Simulation summary

We ran r2SCAN on Sr₃Si₄ in Immm (remark: metallic, and in good metals electrons carry most of the heat) and found that its bulk over shear modulus is 1.42, its longitudinal sound speed is 5.41 km/s, its transverse sound speed is 3.26 km/s, its mean sound speed is 3.60 km/s, its Debye temperature is 365 K and its minimum lattice thermal conductivity is 0.77 W/(m K).